Relaxed structures from a DFT study of these cases:
- an N vacancy with added F near the interface of Si3N4 on the polar faces of GaN
- an N vacancy near the interface of Si3N4 on the polar faces of GaN

They can include metastable forms and reference structures, such as a clean host or a free molecule. Learned potentials proposed many of the starting structures, and made any amorphous part.

A periodic cell (FGa75H21N145Si50, charge +3, net moment 1 μB), relaxed in r2SCAN:
292
Lattice="11.4786 0 0 -0.4415 11.4701 0 -0.2932 -0.2245 23.9293" pbc="T T T"
H 7.266 10.423 0.017
N 6.63 2.113 0.636
N 9.166 4.48 0.647
N -0.047 6.748 0.632
N 0.766 3.503 0.668
N 6.175 5.1 0.8
N 2.119 8.911 0.836
N 10.483 9.752 0.839
N 4.269 11.088 0.785
N 1.679 0.529 0.856
N 4.016 2.744 0.904
N 8.283 7.488 0.926
N 5.22 8.148 0.882
N 3.023 5.814 0.996
N 7.356 10.512 1.02
N 9.947 1.351 1.07
Ga 8.556 2.643 1.221
Ga 2.576 3.972 1.318
Ga 0.36 1.718 1.412
Ga 10.968 4.885 1.377
Ga 4.811 6.359 1.436
Ga 1.68 7.134 1.425
Ga 10.094 7.959 1.422
Ga 0.805 10.276 1.394
Ga 6.432 0.323 1.47
Ga 3.368 0.953 1.462
Ga 7.897 5.699 1.481
Ga 3.86 9.374 1.527
Ga 9.152 10.988 1.497
Ga 6.949 8.711 1.562
Ga 5.67 3.432 1.722
N 8.672 2.571 3.25
N 2.555 4.031 3.301
N 10.954 4.846 3.296
N 6.498 0.269 3.398
N 3.452 0.988 3.417
N 0.333 1.783 3.38
N 7.867 5.623 3.39
N 4.783 6.352 3.374
N 1.68 7.114 3.362
N 10.084 7.899 3.356
N 3.877 9.403 3.43
N 0.789 10.165 3.367
N 9.171 10.949 3.423
N 6.959 8.663 3.463
N 5.65 3.341 3.558
Ga 1.659 0.484 4.019
Ga 10.042 1.293 3.994
Ga 0.794 3.547 3.998
Ga 9.185 4.315 3.983
Ga 2.999 5.814 3.995
Ga -0.087 6.62 4.02
Ga 2.091 8.906 4.049
Ga 10.522 9.684 4.043
Ga 6.982 2.023 4.074
Ga 3.846 2.766 4.064
Ga 6.114 5.135 4.108
Ga 8.329 7.407 4.052
Ga 5.195 8.132 4.08
Ga 7.401 10.463 4.064
Ga 4.309 11.2 4.082
N 0.806 3.537 5.944
N 9.201 4.297 5.925
N 3.01 5.813 5.941
N 1.673 0.473 5.977
N 10.067 1.258 5.954
N 6.986 2.003 5.995
N 3.875 2.767 5.995
N 6.106 5.078 6.013
N -0.082 6.596 5.955
N 8.327 7.375 5.976
N 5.207 8.111 5.999
N 2.111 8.889 5.982
N 10.521 9.669 5.977
N 7.419 10.434 5.992
N 4.325 11.18 6.012
Ga 6.533 0.219 6.649
Ga 3.426 0.982 6.646
Ga 0.363 1.752 6.624
Ga 8.754 2.519 6.616
Ga 5.648 3.275 6.619
Ga 2.557 4.042 6.632
Ga 10.97 4.804 6.596
Ga 7.886 5.583 6.594
Ga 4.759 6.328 6.636
Ga 1.695 7.095 6.601
Ga 10.093 7.896 6.623
Ga 6.983 8.639 6.609
Ga 3.877 9.387 6.628
Ga 9.197 10.937 6.62
Ga 0.798 10.17 6.654
N 10.989 4.789 8.54
N 7.879 5.569 8.518
N 1.714 7.079 8.537
N 6.99 8.621 8.538
N 6.537 0.191 8.588
N 3.441 0.968 8.591
N 0.385 1.73 8.594
N 8.755 2.502 8.552
N 5.656 3.244 8.558
N 2.571 4.019 8.577
N 4.776 6.291 8.57
N 10.107 7.9 8.562
N 3.89 9.353 8.557
N 0.818 10.148 8.611
N 9.211 10.911 8.572
Ga 9.205 4.303 9.136
Ga -0.058 6.596 9.146
Ga 8.334 7.355 9.142
Ga 10.085 1.225 9.197
Ga 6.987 1.98 9.19
Ga 3.893 2.747 9.228
Ga 0.824 3.51 9.246
Ga 6.127 5.021 9.168
Ga 3.007 5.797 9.217
Ga 5.231 8.084 9.163
Ga 2.134 8.849 9.223
Ga 7.445 10.39 9.193
Ga 4.307 11.134 9.191
Ga 1.701 0.444 9.295
Ga 10.542 9.676 9.289
N 10.071 1.224 11.131
N 6.995 1.941 11.149
N 9.205 4.326 11.05
N 6.151 4.968 11.119
N -0.053 6.613 11.064
N 8.354 7.358 11.053
N 5.255 8.024 11.095
N 7.444 10.365 11.147
N 4.279 11.067 11.12
N 3.906 2.733 11.187
N 0.835 3.51 11.247
N 3.015 5.773 11.171
N 2.161 8.796 11.171
N 1.723 0.412 11.279
N 10.563 9.718 11.316
Ga 6.494 0.125 11.683
Ga 8.777 2.546 11.671
Ga 10.961 4.848 11.652
Ga 7.884 5.602 11.72
Ga 4.811 6.229 11.711
Ga 10.101 7.878 11.741
Ga 7.01 8.568 11.715
Ga 5.684 3.198 11.763
Ga 1.677 7.026 11.812
Ga 3.939 9.257 11.759
Ga 3.5 0.932 11.871
Ga 0.35 1.692 11.853
Ga 2.615 4.015 11.893
Ga 9.138 10.976 11.856
Ga 0.941 10.069 11.977
H 3.808 1.098 13.441
H 0.189 1.542 13.393
N 6.163 -0.064 13.512
N 8.919 2.92 13.521
N 10.79 5.149 13.588
N 8.081 5.732 13.643
N 5.021 6.051 13.617
N 10.021 7.767 13.641
N 7.004 8.24 13.608
N 3.018 4.207 13.841
N 1.438 7.021 13.75
N 4.09 8.612 13.75
N 9.061 -0.068 13.884
N 5.628 3.091 13.889
N 1.64 9.711 13.893
H -0.015 4.484 13.987
H 6.612 3.335 14.066
Si 9.146 4.522 14.083
H 4.275 9.552 14.134
Si 8.422 7.369 14.155
Si 5.518 7.567 14.206
Si -0.203 6.772 14.27
H 0.483 2.671 14.414
Si 4.652 4.6 14.399
H 9.383 10.913 14.414
Si 5.697 1.27 14.525
Si 2.424 8.245 14.475
Si 8.868 1.653 14.642
Si 7.011 11.09 14.587
N 0.58 3.372 15.158
Si 0.974 10.517 15.16
N 7.315 1.298 15.262
Si 2.168 3.911 15.317
N 1.623 0.734 15.375
N 10.741 10.584 15.501
N 4.727 0.432 15.813
N 10.159 1.79 15.783
N 9.209 4.265 15.756
N 3.348 2.727 15.854
N 5.699 7.578 15.92
N 8.482 7.776 15.868
N 6.615 10.106 15.907
N -0.358 6.724 16.021
Si -0.027 0.756 16.066
N 4.747 4.79 16.128
Si 3.117 1.085 16.152
Si 10.627 3.409 16.165
N 2.82 7.968 16.176
H 9.049 5.066 16.354
N 1.984 5.236 16.422
Si 7.05 8.516 16.432
N 1.308 9.97 16.82
Si 9.835 7.519 16.89
Si 4.384 7.877 16.914
Si 5.284 10.818 16.87
H 6.439 2.008 17.038
Si 4.573 3.3 16.994
Si -0.354 10.155 17.146
Si 3.465 5.339 17.249
Si 0.526 5.718 17.177
N 4.247 9.548 17.504
N -0.369 4.169 17.608
Si 2.512 9.129 17.584
N 5.729 2.326 17.706
N -0.094 0.306 17.771
N 2.845 1.125 17.843
H 6.853 6.021 17.867
N 10.339 8.888 17.852
N 6.819 0.077 18.127
H 2.156 0.439 18.128
H 8.657 2.269 18.09
N 9.457 6.382 18.117
N 4.057 6.651 18.146
N 7.066 8.712 18.139
N 3.469 3.891 18.184
N 0.649 6.695 18.629
N 9.459 2.207 18.712
Si 2.659 2.523 18.847
Si 7.968 6.01 18.826
Si 7.357 10.322 18.8
Si 10.25 0.715 18.984
Si 10.047 3.847 19
Si 5.938 1.237 19.132
N 2.116 8.842 19.342
N 8.975 10.666 19.281
N 8.393 4.454 19.403
Si 10.623 6.437 19.419
Si 10.13 9.302 19.536
Si 6.498 8.128 19.716
Si 4.284 6.292 19.878
N 4.976 -0.008 19.997
Si 1.614 7.271 19.982
N -0.441 4.832 20.111
N 3.713 2.367 20.212
N 5.41 4.912 20.199
N 7.515 6.894 20.265
N 9.942 7.779 20.273
N 4.898 7.937 20.289
N 6.647 9.776 20.278
Si 1.107 1.718 20.42
N 6.39 2.476 20.351
Si 7.107 4.05 20.429
N 2.582 5.86 20.42
N 10.944 1.19 20.492
N -0.04 9.975 20.48
N 2.163 0.341 20.627
Si 1.719 10.092 20.573
Si 4.887 3.373 20.777
Si 4.799 9.77 20.786
Si 3.782 0.807 20.899
H -0.395 10.818 20.925
Si 1.195 4.687 20.954
Si 8.724 7.452 21.44
H 0.145 8.336 21.474
N 1.281 2.994 21.554
N 0.687 7.48 21.599
N 3.157 9.894 21.686
H 7.604 1.007 21.803
N 8.411 0.389 21.939
Si 9.9 1.329 21.892
Si 7.297 10.148 21.859
N 7.404 4.377 22.145
N 8.288 8.85 22.283
N 10.009 3.031 22.444
N 9.536 6.12 22.37
N 5.583 10.12 22.402
N 4.279 0.919 22.541
N 4.824 3.598 22.497
N 0.696 5.062 22.57
H 5.518 6.208 22.581
Si -0.234 6.435 22.745
Si 8.972 4.462 22.792
F 10.867 0.53 22.907
Si 0.238 3.437 22.865
Si 5.915 4.836 22.951
Si 4.092 10.749 22.965
Si 4.778 2.207 23.47
H 1.887 8.681 23.743
H 10.067 9.539 23.75
H 7.975 7.411 23.841
H 4.973 7.994 23.792

A periodic cell (FGa75H21N145Si50, charge +4), relaxed in r2SCAN:
292
Lattice="11.4786 0 0 -0.4415 11.4701 0 -0.2932 -0.2245 23.9293" pbc="T T T"
H 7.281 10.428 0.025
N 6.622 2.109 0.631
N -0.041 6.755 0.63
N 0.77 3.511 0.665
N 9.168 4.478 0.651
N 6.176 5.102 0.809
N 2.113 8.917 0.849
N 4.256 11.094 0.789
N 4.01 2.75 0.907
N 3.036 5.829 0.905
N 8.287 7.487 0.933
N 5.222 8.149 0.895
N 10.478 9.761 0.85
N 1.656 0.543 0.952
N 9.943 1.354 1.005
N 7.355 10.513 1.028
Ga 8.591 2.619 1.241
Ga 2.599 4.05 1.304
Ga 0.284 1.748 1.409
Ga 10.971 4.896 1.378
Ga 4.754 6.35 1.43
Ga 1.733 7.092 1.406
Ga 10.097 7.964 1.427
Ga 0.795 10.249 1.42
Ga 6.436 0.326 1.473
Ga 3.382 0.981 1.485
Ga 7.893 5.698 1.488
Ga 3.861 9.369 1.534
Ga 9.153 11.038 1.487
Ga 6.948 8.709 1.568
Ga 5.675 3.437 1.726
N 8.664 2.585 3.277
N 2.556 4.033 3.312
N 10.956 4.851 3.297
N 6.496 0.275 3.402
N 3.447 0.993 3.43
N 0.329 1.783 3.391
N 7.871 5.628 3.397
N 4.793 6.359 3.387
N 1.678 7.123 3.364
N 10.087 7.904 3.361
N 3.878 9.408 3.437
N 0.789 10.174 3.383
N 9.168 10.954 3.428
N 6.962 8.668 3.469
N 5.648 3.346 3.562
Ga 1.658 0.49 4.031
Ga 10.024 1.298 3.987
Ga 0.804 3.559 3.991
Ga 9.186 4.325 3.989
Ga 3.004 5.822 3.977
Ga -0.077 6.629 4.016
Ga 2.094 8.901 4.05
Ga 10.513 9.691 4.043
Ga 6.975 2.03 4.081
Ga 3.842 2.781 4.066
Ga 6.113 5.144 4.108
Ga 8.331 7.412 4.051
Ga 5.199 8.131 4.08
Ga 7.4 10.467 4.062
Ga 4.311 11.199 4.085
N 0.807 3.537 5.944
N 9.204 4.304 5.935
N 3.012 5.818 5.94
N 1.675 0.48 5.987
N 10.07 1.264 5.955
N 6.987 2.006 6.004
N 3.877 2.77 6.001
N 6.11 5.081 6.018
N -0.079 6.6 5.958
N 8.331 7.381 5.979
N 5.209 8.119 6.004
N 2.112 8.896 5.987
N 10.524 9.675 5.982
N 7.421 10.44 5.995
N 4.325 11.187 6.017
Ga 6.535 0.223 6.648
Ga 3.43 0.99 6.649
Ga 0.362 1.758 6.627
Ga 8.756 2.526 6.614
Ga 5.651 3.281 6.619
Ga 2.561 4.051 6.625
Ga 10.972 4.81 6.592
Ga 7.889 5.59 6.593
Ga 4.761 6.332 6.629
Ga 1.699 7.097 6.595
Ga 10.096 7.898 6.619
Ga 6.986 8.644 6.604
Ga 3.879 9.392 6.626
Ga 9.199 10.944 6.616
Ga 0.801 10.173 6.655
N 10.995 4.792 8.542
N 7.886 5.574 8.52
N 1.718 7.085 8.537
N 6.995 8.625 8.537
N 6.54 0.194 8.591
N 3.444 0.975 8.599
N 0.39 1.735 8.6
N 8.759 2.505 8.554
N 5.659 3.248 8.562
N 2.575 4.024 8.576
N 4.781 6.297 8.569
N 10.112 7.905 8.564
N 3.893 9.359 8.56
N 0.822 10.156 8.618
N 9.216 10.916 8.572
Ga 9.21 4.307 9.131
Ga -0.052 6.601 9.141
Ga 8.338 7.36 9.136
Ga 10.089 1.23 9.195
Ga 6.99 1.984 9.186
Ga 3.896 2.756 9.227
Ga 0.831 3.515 9.245
Ga 6.131 5.027 9.159
Ga 3.012 5.803 9.21
Ga 5.236 8.088 9.154
Ga 2.138 8.853 9.218
Ga 7.45 10.393 9.185
Ga 4.31 11.14 9.185
Ga 1.706 0.452 9.297
Ga 10.545 9.681 9.283
N 10.078 1.228 11.133
N 9.21 4.329 11.05
N 6.158 4.972 11.112
N -0.049 6.616 11.064
N 8.359 7.363 11.053
N 5.261 8.03 11.092
N 7.452 10.367 11.142
N 4.282 11.072 11.121
N 6.998 1.942 11.151
N 3.909 2.745 11.193
N 0.841 3.514 11.25
N 3.021 5.78 11.166
N 2.164 8.8 11.172
N 1.736 0.422 11.298
N 10.569 9.723 11.32
Ga 10.967 4.849 11.644
Ga 6.503 0.125 11.669
Ga 8.78 2.548 11.666
Ga 7.888 5.605 11.705
Ga 4.818 6.233 11.696
Ga 10.107 7.881 11.729
Ga 7.015 8.574 11.708
Ga 3.943 9.259 11.748
Ga 5.692 3.207 11.759
Ga 1.684 7.028 11.802
Ga 9.143 10.98 11.848
Ga 3.519 0.947 11.855
Ga 0.353 1.701 11.856
Ga 2.615 4.029 11.908
Ga 0.946 10.075 11.969
H 0.184 1.544 13.398
N 6.155 -0.09 13.499
H 3.938 1.137 13.455
N 8.914 2.922 13.519
N 10.797 5.144 13.588
N 8.093 5.741 13.636
N 5.044 6.048 13.605
N 10.022 7.751 13.636
N 7.005 8.247 13.609
N 3.003 4.222 13.837
N 1.436 7.029 13.75
N 4.091 8.605 13.75
N 9.048 -0.068 13.884
N 5.62 3.096 13.88
N 1.645 9.711 13.896
H -0.01 4.475 13.981
H 6.6 3.331 14.084
Si 9.152 4.519 14.078
H 4.278 9.547 14.129
Si 8.418 7.377 14.156
Si 5.521 7.566 14.2
Si -0.198 6.76 14.271
H 0.476 2.666 14.413
Si 4.631 4.596 14.372
H 9.369 10.913 14.409
Si 5.63 1.254 14.475
Si 2.431 8.246 14.47
Si 8.846 1.651 14.633
Si 6.997 11.088 14.582
N 7.277 1.294 15.231
N 0.579 3.357 15.166
Si 0.97 10.511 15.16
Si 2.173 3.897 15.303
N 1.615 0.729 15.38
N 10.738 10.574 15.5
N 4.706 0.407 15.814
N 10.138 1.782 15.781
N 9.207 4.267 15.754
N 3.336 2.713 15.895
N 5.702 7.572 15.918
N 8.486 7.78 15.868
N 6.608 10.101 15.906
N -0.355 6.715 16.023
Si -0.043 0.749 16.058
N 4.739 4.787 16.109
Si 3.108 1.07 16.155
Si 10.62 3.397 16.161
N 2.824 7.959 16.176
H 9.048 5.067 16.352
N 1.984 5.213 16.44
Si 7.049 8.513 16.431
N 1.309 9.966 16.821
Si 9.837 7.512 16.89
Si 4.391 7.869 16.916
Si 5.278 10.811 16.863
H 6.422 1.976 17.009
Si 4.588 3.299 16.971
Si -0.355 10.151 17.145
Si 3.476 5.342 17.238
Si 0.521 5.701 17.178
N 4.243 9.539 17.504
N -0.378 4.154 17.611
Si 2.508 9.115 17.579
N 5.733 2.314 17.689
N -0.099 0.302 17.767
N 2.844 1.093 17.862
H 6.846 6.01 17.857
N 10.344 8.88 17.853
N 6.818 0.069 18.122
H 8.64 2.256 18.088
N 9.45 6.377 18.117
N 4.061 6.648 18.146
N 7.061 8.707 18.138
H 2.154 0.421 18.174
N 3.512 3.899 18.199
N 0.636 6.68 18.632
N 9.444 2.195 18.706
Si 2.722 2.522 18.833
Si 7.958 6 18.82
Si 7.354 10.314 18.801
Si 10.241 0.708 18.977
Si 10.03 3.832 18.998
Si 5.952 1.242 19.123
N 2.106 8.827 19.333
N 8.971 10.658 19.279
N 8.386 4.446 19.401
Si 10.61 6.429 19.422
Si 10.12 9.296 19.532
Si 6.49 8.126 19.717
Si 4.279 6.291 19.88
N 4.973 0.003 19.983
Si 1.602 7.258 19.983
N 11.036 4.82 20.101
N 3.688 2.377 20.236
N 5.402 4.912 20.19
N 6.372 2.478 20.34
N 7.508 6.888 20.258
N 9.925 7.773 20.271
N 4.887 7.941 20.288
N 6.64 9.776 20.278
Si 7.106 4.048 20.439
N 2.573 5.85 20.409
N 10.931 1.188 20.484
Si 1.083 1.681 20.472
N -0.046 9.963 20.481
N 2.165 0.336 20.579
Si 1.709 10.07 20.555
Si 4.881 3.382 20.793
Si 4.799 9.777 20.782
Si 3.786 0.801 20.903
Si 1.197 4.688 20.956
H -0.412 10.779 20.964
N 1.285 2.991 21.543
Si 8.711 7.436 21.45
H 0.137 8.332 21.465
N 0.672 7.471 21.582
N 3.142 9.92 21.669
H 7.627 0.998 21.902
Si 9.912 1.312 21.933
Si 7.291 10.138 21.867
N 8.431 0.365 21.955
N 7.4 4.371 22.147
N 8.275 8.837 22.278
N 10.013 3.023 22.43
N 9.531 6.11 22.362
N 5.569 10.128 22.393
N 4.261 0.923 22.541
N 4.829 3.593 22.501
N 0.671 5.055 22.549
H 5.526 6.201 22.575
F 10.983 0.506 22.836
Si 8.966 4.452 22.805
Si -0.241 6.432 22.761
Si 0.232 3.438 22.872
Si 5.912 4.835 22.974
Si 4.088 10.757 22.978
Si 4.78 2.207 23.486
H 7.973 7.404 23.85
H 4.966 7.983 23.805
H 1.881 8.686 23.757
H 10.077 9.55 23.761

A periodic cell (FGa75H21N145Si50, charge +2), relaxed in HSE06:
292
Lattice="11.4786 0 0 -0.4415 11.4701 0 -0.2932 -0.2245 23.9293" pbc="T T T"
H 7.187 10.407 0.008
N 10.087 1.24 0.383
N 0.057 6.615 0.538
N 6.665 2.061 0.632
N 9.181 4.431 0.661
N 1.687 0.475 0.796
N 0.767 3.527 0.761
N 6.207 5.063 0.81
N 3.095 5.788 0.84
N 2.159 8.855 0.838
N 10.545 9.672 0.772
N 4.277 11.048 0.792
N 4.046 2.701 0.908
N 8.335 7.429 0.921
N 5.272 8.111 0.903
N 7.379 10.483 0.995
Ga 8.658 2.535 1.145
Ga 2.668 4.053 1.333
Ga 9.211 10.975 1.317
Ga 3.372 0.93 1.45
Ga 0.372 1.668 1.355
Ga 10.974 4.88 1.422
Ga 4.771 6.31 1.425
Ga 1.804 7.019 1.375
Ga 10.169 7.873 1.354
Ga 0.854 10.213 1.375
Ga 6.444 0.282 1.472
Ga 7.904 5.651 1.495
Ga 3.897 9.319 1.535
Ga 7 8.666 1.557
Ga 5.71 3.401 1.714
N 8.725 2.506 3.16
N 0.332 1.748 3.308
N 2.582 3.994 3.321
N 10.969 4.827 3.319
N 1.699 7.087 3.345
N 10.123 7.862 3.306
N 0.818 10.141 3.342
N 9.208 10.948 3.281
N 6.516 0.24 3.39
N 3.461 0.959 3.401
N 7.894 5.585 3.398
N 4.823 6.332 3.39
N 3.905 9.373 3.435
N 7.003 8.638 3.456
N 5.683 3.311 3.55
Ga 1.671 0.459 3.996
Ga 10.065 1.251 3.961
Ga 7.018 1.996 4.042
Ga 0.822 3.514 3.973
Ga 9.204 4.269 3.964
Ga 3.027 5.794 3.971
Ga -0.047 6.606 4.018
Ga 8.368 7.375 4.034
Ga 2.112 8.866 4.032
Ga 10.537 9.665 3.976
Ga 7.446 10.446 4.014
Ga 3.869 2.74 4.057
Ga 6.129 5.114 4.109
Ga 5.23 8.101 4.077
Ga 4.322 11.171 4.075
N 10.081 1.239 5.921
N 0.815 3.515 5.925
N 9.212 4.269 5.909
N 3.023 5.803 5.934
N 10.526 9.66 5.927
N 1.682 0.465 5.955
N 7.011 1.988 5.968
N 3.895 2.75 5.99
N 6.123 5.06 6.014
N -0.069 6.585 5.953
N 8.347 7.359 5.962
N 5.227 8.105 6
N 2.123 8.88 5.97
N 7.446 10.426 5.954
N 4.34 11.17 6.004
Ga 6.553 0.207 6.629
Ga 3.438 0.972 6.638
Ga 0.373 1.741 6.614
Ga 8.769 2.5 6.609
Ga 5.668 3.257 6.612
Ga 2.571 4.032 6.614
Ga 10.982 4.788 6.582
Ga 7.903 5.566 6.586
Ga 4.773 6.316 6.627
Ga 1.712 7.084 6.595
Ga 10.108 7.889 6.608
Ga 7.003 8.634 6.593
Ga 3.889 9.377 6.622
Ga 0.805 10.158 6.628
Ga 9.212 10.923 6.607
N 8.761 2.499 8.546
N 10.992 4.789 8.53
N 7.889 5.568 8.512
N 1.717 7.087 8.532
N 6.997 8.63 8.528
N 6.545 0.194 8.575
N 3.445 0.968 8.583
N 0.385 1.73 8.583
N 5.666 3.239 8.553
N 2.575 4.021 8.562
N 4.784 6.293 8.562
N 10.111 7.907 8.55
N 3.891 9.359 8.555
N 0.815 10.151 8.591
N 9.213 10.913 8.563
Ga 9.211 4.302 9.14
Ga -0.054 6.6 9.139
Ga 8.338 7.359 9.132
Ga 10.088 1.228 9.201
Ga 6.992 1.98 9.2
Ga 3.895 2.752 9.227
Ga 0.831 3.514 9.243
Ga 6.13 5.021 9.165
Ga 3.01 5.801 9.213
Ga 5.233 8.086 9.155
Ga 2.131 8.858 9.225
Ga 7.445 10.398 9.2
Ga 4.315 11.14 9.191
Ga 1.704 0.445 9.285
Ga 10.545 9.682 9.286
N 8.345 7.374 11.043
N 10.066 1.237 11.138
N 9.202 4.333 11.059
N 6.144 4.978 11.112
N -0.06 6.629 11.058
N 5.246 8.04 11.088
N 4.279 11.086 11.123
N 6.994 1.955 11.164
N 3.898 2.753 11.178
N 0.83 3.523 11.237
N 3.004 5.797 11.155
N 2.145 8.828 11.18
N 7.431 10.389 11.165
N 1.72 0.425 11.265
N 10.554 9.738 11.317
Ga 6.477 0.15 11.725
Ga 8.775 2.557 11.701
Ga 10.964 4.862 11.654
Ga 7.874 5.616 11.717
Ga 4.799 6.241 11.712
Ga 10.092 7.892 11.734
Ga 6.998 8.581 11.714
Ga 5.669 3.212 11.78
Ga 1.674 7.048 11.817
Ga 3.929 9.273 11.755
Ga 3.493 0.959 11.867
Ga 0.354 1.708 11.85
Ga 2.606 4.046 11.929
Ga 9.129 10.995 11.865
Ga 0.929 10.101 12.003
H 0.217 1.506 13.396
H 3.768 1.113 13.457
N 6.106 -0.013 13.56
N 8.944 2.936 13.555
N 10.8 5.184 13.588
N 8.086 5.758 13.632
N 5.016 6.072 13.609
N 9.995 7.802 13.633
N 6.979 8.261 13.604
N 1.4 7.121 13.742
N 4.057 8.656 13.75
N 2.958 4.247 13.813
N 9.022 -0.015 13.943
N 5.58 3.11 13.883
H -0.009 4.524 14.004
N 1.578 9.808 13.965
H 6.55 3.36 14.102
Si 9.156 4.558 14.075
Si 8.4 7.396 14.145
H 4.269 9.59 14.128
Si 5.491 7.582 14.193
Si -0.218 6.82 14.256
H 0.457 2.648 14.448
Si 4.559 4.622 14.366
Si 2.383 8.325 14.482
H 9.322 10.961 14.484
Si 5.602 1.316 14.582
Si 6.959 11.16 14.629
Si 8.833 1.699 14.713
N 0.562 3.377 15.157
N 7.256 1.353 15.299
Si 2.184 3.881 15.277
Si 0.919 10.594 15.258
N 1.54 0.799 15.546
N 9.211 4.313 15.744
N 10.691 10.64 15.672
N 4.66 0.445 15.919
N 10.101 1.822 15.909
N 3.37 2.721 15.883
N 5.685 7.618 15.908
N 8.467 7.833 15.857
N 6.588 10.15 15.936
N -0.381 6.765 16.01
N 4.71 4.808 16.105
Si 10.619 3.445 16.156
N 2.8 8.025 16.182
Si -0.091 0.798 16.266
Si 3.041 1.159 16.315
H 9.06 5.107 16.349
N 1.957 5.222 16.415
Si 7.03 8.555 16.427
Si 9.814 7.565 16.878
Si 4.373 7.903 16.905
N 1.303 10.03 16.909
Si 5.264 10.837 16.912
Si 4.547 3.321 16.996
H 6.401 2.01 17.077
Si 0.5 5.731 17.142
Si 3.448 5.364 17.211
Si -0.351 10.186 17.284
N 4.249 9.551 17.544
N 11.073 4.191 17.607
Si 2.517 9.148 17.597
N 5.693 2.332 17.744
H 6.797 6.058 17.851
N 10.324 8.893 17.917
N -0.143 0.306 18.002
N 2.649 1.318 17.992
N 9.41 6.421 18.081
N 4.053 6.671 18.112
N 7.063 8.72 18.149
N 6.827 0.083 18.18
N 3.52 3.981 18.235
H 2.071 0.578 18.358
H 8.734 2.155 18.495
N 0.614 6.718 18.59
Si 7.935 6.004 18.782
Si 7.339 10.309 18.856
Si 2.74 2.701 18.988
Si 10.036 3.876 19.008
N 9.584 2.192 19.052
Si 5.92 1.245 19.155
Si 10.267 0.652 19.33
N 8.35 4.431 19.309
N 2.114 8.834 19.348
Si 10.575 6.487 19.36
N 8.947 10.623 19.444
Si 10.113 9.274 19.601
Si 6.484 8.087 19.711
Si 4.269 6.236 19.82
Si 1.612 7.245 19.927
N 4.96 -0.059 19.997
N 1.325 2.986 20.021
N 10.924 4.938 20.064
N 5.423 4.881 20.221
N 3.805 2.326 20.259
N 2.55 5.816 20.277
N 7.513 6.852 20.253
N 9.925 7.757 20.306
N 4.881 7.883 20.278
N 6.612 9.722 20.307
N 6.448 2.451 20.379
Si 7.127 4.053 20.415
Si 1.118 4.645 20.587
N -0.024 9.888 20.559
Si 1.718 10.04 20.598
N 2.149 0.324 20.66
Si 4.962 3.337 20.83
Si 4.772 9.699 20.79
Si 3.803 0.763 20.91
Si 0.974 1.515 20.853
N 10.873 0.922 21.051
H -0.419 10.647 21.114
Si 8.719 7.377 21.452
H 0.149 8.174 21.498
N 0.723 7.333 21.553
N 3.129 9.864 21.69
H 7.515 0.876 21.799
Si 7.24 10.034 21.906
N 8.291 0.263 22.069
N 7.427 4.372 22.14
N 0.775 4.755 22.31
N 8.24 8.743 22.316
N 9.594 6.047 22.36
N 5.53 10.005 22.416
Si 9.701 1.23 22.452
F 1.172 2.123 22.485
N 10.018 3.025 22.472
N 4.878 3.538 22.53
N 4.293 0.867 22.552
H 5.524 6.168 22.588
Si -0.127 6.224 22.651
Si 8.973 4.459 22.819
Si 0.14 3.394 23.034
Si 5.932 4.807 22.973
Si 4.077 10.695 22.979
Si 4.823 2.147 23.494
H 1.943 8.624 23.749
H 10.172 9.418 23.684
H 7.993 7.362 23.84
H 5.006 7.953 23.816
